Simulation summary

According to PBEsol+SOC, Pb2FeMoO6 in No. 87 has a magnetic moment per atom of 0.40 μB/atom.